Calculated properties

rev-vdW-DF2//r²SCAN+rVV10 predicts that the reaction Sn* + 4 F* + 3 SiBr4(g) → Sn vacancy + SnFBr3(g) + 3 SiFBr3(g) at a top Sn atom (originally bonded to 5 O and 1 F) on fluorinated rutile SnO2(110) slab with 9.3 surface F per nm² (surface area of 1.29 nm² per cell) (remark: r2SCAN+rVV10 missed its lab check on which materials etch; sensitive to the slab's thickness) has an overall reaction energy per atom removed of 1.56 eV.
RPBE//r²SCAN+rVV10 gives the removal of one surface atom as AuH(g) on Au(100) + 3.0 H/nm² (adsorbed on the bare surface) (surface area of 1.34 nm² per cell) (remark: not checked against measurements; an upper bound) a removal energy (at the easiest site found, with any ligands taken from the surface) of 1.70 eV.
DFT-r2SCAN predicts that an O vacancy near the interface of amorphous HfO2 on amorphous Al2O3 (3.0 Å into the amorphous HfO2 from interface 1, at a site bonded to 3 Hf) (remark: one site in one model; shallow levels aren't counted; a lower structure may be missing) has a stable charge with the Fermi level at the VBM of amorphous HfO2 of 2 e and a stable charge with the Fermi level at the CBM of amorphous HfO2 of 0.00 e.
harmonic transition-state theory on rev-vdW-DF2 gives Ta(CH3O)5(NH2)* → Ta(CH3OH)(CH3O)4(NH)* on the N-terminated ε-TaN(10-11) surface (remark: this method missed its lab check on barriers; the barrier may be far too high, as the path may not begin at the reactant's lowest pose; only an estimate, as no saddle converged) a log10 of the forward rate constant in s⁻¹ (200 °C) of 6.6, a log10 of the forward rate constant in s⁻¹ (300 °C) of 8.1, a log10 of the forward rate constant in s⁻¹ (400 °C) of 9.1 and a log10 of the backward rate constant in s⁻¹ (300 °C) of 7.4.
rev-vdW-DF2 gives the band of the symmetric Si-Cl stretch of Cl bonded to Si (mixed with the skeletal bend at Si bonded to two Cl, O and Si; Si-Si stretch of Si bonded to three Cl and Si; the lower in wavenumber of 2 such; one mode per cell) at the reacting site after the step O-H* + Si2Cl6 → O-Si(SiCl3)Cl2* + HCl (SiCl3 = trichlorosilyl) on amorphous SiO2 with a surface OH density of 4.1 nm⁻² (in-plane cell area of 1.5 nm²) (remark: not checked against measurements; one small patch, and a learned potential made the glass; the product may have lower forms; less sure, as it couples to atoms that were held) an infrared intensity (per cell, field normal to the surface) of 4.2 km/mol.
r²SCAN+rVV10//rev-vdW-DF2 predicts that the reaction MoO2(acac)2* → MoO(acac)2* + O* on Mo(110) precovered with 9.1 NH per nm² (1.75 nm² cell, acac: acetylacetonate) (remark: the same calculation in rev-vdW-DF2 missed its lab check on clean surfaces' barriers; the layer has a lower arrangement that the search missed; the barrier may be too high, as the path starts above the reactants' lowest state; the layer rearranges into a higher form than its reference, and a lower one may exist; any barrier to entering the layer is left out) has an energy of the transition state relative to the gas-phase reactant of -3.09 eV.
HSE06 on r²SCAN geometries predicts that an In atom (with a share of the trapped electrons; neighbours O at 2.14, 2.24, 2.24, 2.32 and 2.35 Å; nearest metal In at 2.93 Å; 2.67 Å from the defect) at interstitial H (charge -1; as a hydroxyl; nearest metals In at 2.5 Å, In at 2.7 Å, In at 2.8 Å, Ga at 2.8 Å and Ga at 2.9 Å) in amorphous In-Ga-Zn oxide (In:Ga:Zn = 10:1:1) (remark: such values missed their lab check, which had only other elements; a learned potential made the glass; it may ionize in a larger cell; metals trap two of the electrons, and in HSE06 such forms are almost never as stable as charge +1) has a quadrupole coupling C_Q of ¹¹⁵In of -199 MHz and a field-gradient asymmetry η of 0.54.
DFT-r2SCAN gives an Re atom occupying an Ru site in amorphous Ru50Zr50 (mean of the per-site values) (remark: not checked against measurements; a learned potential made the glass; sites were chosen for an easy hop of the host's atom) a binding energy to a neighbouring Ru vacancy (positive if they attract) of 0.00 eV and a barrier to hop into a neighbouring Ru vacancy of 1.26 eV.
DFT-r2SCAN gives ZnTe:Br (F-43m, [Br] = 1.1×10²¹ cm⁻³, 6.25% of the Te sublattice) (periodic doping, neutral charge state, lattice vectors held at pristine r2SCAN+rVV10 values, SOC off) (remark: not checked against measurements) a shift of the valence band edge on doping (aligned at the host's cores) of -0.132 eV, a spectral weight kept by the valence band edge of 93 %, a share of the valence band edge on Br of 1.2 %, a shift of the conduction band edge on doping (aligned at the host's cores) of -0.294 eV, a spectral weight kept by the conduction band edge of 89 % and a share of the conduction band edge on Br of 3.4 %.
PBE0-D3(BJ)/SMD//B3LYP-D4 gives the aqueous cleavage of the Si-O bond of SiF3-OSi(OSiH3)3 (a cluster model of SiO2) by water (helped by H3PO4) (3 further explicit waters, etchant at 1 mol/L, an alternative to the lowest path found, associative path) (remark: this method missed its lab check; rough, as a constrained structure stands in for a saddle) a Gibbs energy barrier at 25 °C (largest rise from the reactants or any minimum reached first) of 45.1 kJ/mol.
r²SCAN+rVV10//rev-vdW-DF2 predicts that HI on the Al/Co-terminated (110) surface of CoAl at an initial I coverage of 3.3 atoms nm⁻² (in-plane cell area 0.91 nm²) (remark: the same calculation in rev-vdW-DF2 missed its lab check on clean surfaces; the slab's lower magnetic state isn't used) has an adsorption energy (negative if bound) of -0.90 eV and a change in adsorption energy from the clean surface (positive if weaker) of -0.13 eV.
HSE06 ΔSCF predicts that a Si atom (bonded to 1 H at 1.67 Å and 4 Si at 2.34 to 2.47 Å; bonded to the added H; 6.5 Å into the Si from the interface) at interstitial H (charge -1; 7.4 Å into the Si from the interface) in a stack of Si4O5N2 on Si(001) (remark: atoms' shifts narrowly missed their lab check; one small model of the interface; the frozen core made Si's shifts 12% too large in test molecules) has a core-level Si 2p binding-energy shift (relative to the mean line inside the Si without the defect) of -0.48 eV.
r²SCAN+rVV10 gives a single Ir adatom on Al(111) under 3% of biaxial tension (remark: the adatom is metastable, as it's lower once it enters or rearranges the surface; it's partly embedded in the top layer) an energy change on exchange with a surface atom of -1.605 eV.
r²SCAN on r²SCAN+rVV10 geometries predicts that an Al atom (bonded to H and 2 C, and to 2 Ru of the surface) of intact adsorbed AlHMe2 on H/Ru(0001) (1 ML, fcc hollow) (θ = 0.99 nm⁻²) (remark: a bond of the surface opens) has a Bader charge of Al (ground state) of 2.21 e, a Bader charge of Al (with the core hole, counting its charge) of 1.83 e and an adsorbate's gain of Bader electrons with the core hole (which overstates the charge transfer) of 0.98.
DFT-r2SCAN predicts that an O atom (bonded to 1 Ga and 2 Zn; 3.86 Å from the defect) at interstitial H (charge +1; as a hydroxyl; nearest metals Ga at 2.3 Å, Zn at 2.4 Å, Zn at 2.5 Å, Ga at 2.7 Å and Ga at 2.8 Å) in a-Ga-Zn-O (cation ratio Ga:Zn = 1:1) (remark: not checked against measurements; a learned potential made the glass; without the cell's charged background, about 0.2 eV higher per unit of positive charge; with the core hole its sign may differ) has an initial-state O 1s binding-energy shift (relative to its element's mean in the defect-free film) of 0.04 eV and an initial-state O 1s binding-energy shift (relative to the same atom without the defect) of 0.06 eV.
PBE0-D3(BJ)/SMD//B3LYP-D4 gives F⁻ attack on a ScCl2(H2O)-OSc(OH)2(H2O) cluster representing Sc2O3 with Sc–O bond rupture in aqueous medium (pathway other than the lowest located, new ligand first coordinates at the metal center, 3 additional waters treated explicitly, 1 molar etchant) (remark: this method missed its lab check; the metal has fewer neighbors than in many solids, so may react far more easily than its film; the metal may hold too few waters; ωB97M-V's barriers on metals are below measured ones; forms with a further bridge, which can be much lower, were left out) a Gibbs energy barrier at 25 °C (largest rise from the reactants or any minimum reached first) of 48.3 kJ/mol.
rev-vdW-DF2 predicts that the CoCl2* + SiCl3* → CoCl* + SiCl4* step on the (110) surface of CoSi2 with mixed Co/Si termination (remark: the saddle is only one stage's, and another may be higher; a much lower path may exist; DFT didn't follow the whole path) has a Co-Cl distance in the transition state (breaking bond) of 2.15 Å, a Cl-Si distance in the transition state (forming bond) of 2.84 Å, a magnitude of the transition state's imaginary frequency (rigid slab) of 41 cm-1, a net Bader charge on the adsorbate in the transition state of -1.01 e and a zero-point correction to the forward barrier of -0.03 eV.
r²SCAN+rVV10//rev-vdW-DF2 predicts that SiHBr3(ads) → SiBr3(ads) + H(ads) on C54-TiSi2(131) (Si/Ti termination, a < b < c) (remark: not checked against measurements) has a reaction energy (each species adsorbed separately) of -1.38 eV.
r²SCAN+rVV10 gives CH4 adsorbed on hydroxylated MgO(111), with 13.1 bridging OH per nm² (coverage 1.09 per nm², intact) a deformation energy of the surface of 0.00 eV, a deformation energy of the adsorbate of 0.00 eV, an interaction energy of the deformed adsorbate and surface of -0.13 eV, a nonlocal dispersion term of the adsorption energy of -0.08 eV, a zero-point energy change on adsorption of 0.03 eV and a highest harmonic wavenumber of the adsorbate of 3144 cm-1.
r²SCAN+rVV10//rev-vdW-DF2 gives the reaction IrCl(CO)3* → IrCl(CO)2* + CO* on Si-terminated IrSi(011) (axes b < a < c) precovered with 10.2 H per nm² (in-plane cell area 1.57 nm²) (remark: the same calculation in rev-vdW-DF2 missed its lab check on clean surfaces' barriers; the layer rearranges into a higher form than its reference, and a lower one may exist) an activation barrier from the adsorbed reactant of 0.01 eV, an energy of the transition state relative to the gas-phase reactant of -2.49 eV and an energy of the transition state less that on the clean surface, both relative to the gas of 0.93 eV.
DFT-r2SCAN gives an Ga atom occupying an Zr site in amorphous Cu50Zr50 (mean of the per-site values) (remark: not checked against measurements; a learned potential made the glass; only 1 site gave a value) a substitution energy (against bulk Ga and bulk Zr) of -0.37 eV.
B3LYP-D4/C-PCM predicts that the second transition state in the aqueous cleavage of the Si-O bond of Si(CH2OH)(OH)2-OSiH3 (a cluster model of a low-k film or a silane's monolayer) by water (3 further explicit waters, in pure water, associative path; at this point: Si-O breaks and H transfer) has a Si-O distance (bond to the leaving group) of 1.971 Å and a magnitude of the imaginary frequency of 634 cm-1.
DFT-HSE06 predicts that Ca incorporated on the Al sublattice in alpha-Al2O3 in R-3c (charge +1, spin 1, about C1 symmetry, nucleus: Al with 6 O at 1.80 to 2.16 Å, 2.16 Å from the atom with the most spin) (remark: the isotropic part lacks core polarization) has a principal ²⁷Al hyperfine value (smallest in size) of -11.4 MHz, a principal ²⁷Al hyperfine value (middle in size) of -12.1 MHz and a principal ²⁷Al hyperfine value (largest in size) of -12.4 MHz.
HSE06 on r²SCAN geometries predicts that Si3Ge in the P-4m2 structure with 1.04% substitution of Si by Bi (3.8×10²⁰ cm⁻³) (ordered alloy host, neutral periodic dopants, site surrounded by 2 Si and 2 Ge, undoped r2SCAN lattice kept, Wyckoff site symmetry mm2, no SOC) (remark: this method missed its lab check; another form is close in energy, and other methods may prefer it; the sampled k-points may miss some valleys) has a Fermi level above the valence band edge of 1.163 eV, an optical effective mass of the electrons of 0.433 m_e and a unscreened plasma energy of 1.10 eV.
transition-state theory with Eckart tunneling on PBE0-D3(BJ)//ωB97X-D3(BJ) gives the gas-phase reaction AlH(CH3)2 + H2 → AlH2(CH3) + CH4 (remark: the same calculation in ωB97M-V missed its lab check on rates) a log10 of the rate constant in cm³ molecule⁻¹ s⁻¹ (100 °C, high-pressure limit) of -25.0, a log10 of the rate constant in cm³ molecule⁻¹ s⁻¹ (200 °C, high-pressure limit) of -22.4, a log10 of the rate constant in cm³ molecule⁻¹ s⁻¹ (300 °C, high-pressure limit) of -20.6 and a log10 of the rate constant in cm³ molecule⁻¹ s⁻¹ (400 °C, high-pressure limit) of -19.3.
DFT-HSE06 predicts that an O vacancy near the interface of SiO2 on the polar faces of 4H-SiC (model 3) (3.2 Å into the amorphous SiO2 from interface 1, the Si face, (0001), of 4H-SiC against SiO2, at a site bonded to 2 Si) (remark: one site in one model; this method missed its lab check) has an effective correlation energy U (charge +1) of -1.49 eV, an effective correlation energy U (charge 0) of 6.42 eV and an effective correlation energy U (charge -1) of -2.09 eV.
r²SCAN molecular dynamics gives one impact of a neutral 25 eV Ar atom on Si(111), with one H on each top Si atom, after 5.2 exchanges per nm² of H for Br (incident along the normal, on a line that passes 0.73 Å from Br 2.2 Å above the top and 0.72 Å from Si at the top, slab at 0 K, depths below the host's highest atom, negative above it) (remark: one trajectory, not a mean) a distance from the projectile to its nearest atom (at 1.2 fs) of 3.85 Å, a distance from the projectile to its nearest atom (at 7.1 fs) of 3.22 Å, a distance from the projectile to its nearest atom (at 13 fs) of 2.59 Å, a distance from the projectile to its nearest atom (at 19 fs) of 2.01 Å, a distance from the projectile to its nearest atom (at 26.9 fs) of 1.64 Å and a distance from the projectile to its nearest atom (at 28.5 fs) of 1.66 Å.
DFT-r2SCAN gives In on Hf's site near the interface of amorphous HfO2 on amorphous InGaZnO4 (0.4 Å into the amorphous HfO2 from interface 1, at a site bonded to 6 O) (remark: one site in one model; shallow levels aren't counted; includes a wider rearrangement of the stack) a stable charge with the Fermi level at the VBM of amorphous InGaZnO4 of 1 e and a stable charge with the Fermi level at the CBM of amorphous InGaZnO4 of -1 e.
HISS gives a regular Al atom (as a self-trapping site) near the interface of amorphous Al2O3 on amorphous InGaZn4O7 (at a depth of 3.7 Å in amorphous Al2O3 from interface 2, 4-fold coordinated by O) (remark: one site in one model; shallow levels aren't counted) a stable charge across the gap of amorphous InGaZn4O7 of 0.00 e.
r²SCAN on PBEsol geometries gives amorphous-phase W54B36N10 (liquid-quenched) (remark: some light atoms bonded to each other; a learned potential made the glass) a density of states at the Fermi level of 0.37 states/(eV atom).
HISS gives an oxygen divacancy (V(O)–V(O)) in baddeleyite-type HfO2 (at O sites with 3 Hf neighbors (average 2.08 Å) and 3 Hf neighbors (average 2.08 Å), spin moment 1 μB in the +3 charge state and 0 μB in the +2 charge state) (remark: the pair isn't bound at some charges; such barriers missed their lab check, and real ones can be far lower) a Marcus capture barrier (electron capture at charge +3) of 0.65 eV.
RPBE gives diffusion of the pair of substitutional Cl and a vacancy on Si sites along the (114)[1-10] symmetric tilt grain boundary in C11b WSi2 (remark: not checked against measurements) a segregation energy from the same defect in bulk WSi2 (negative if bound) of -2.71 eV.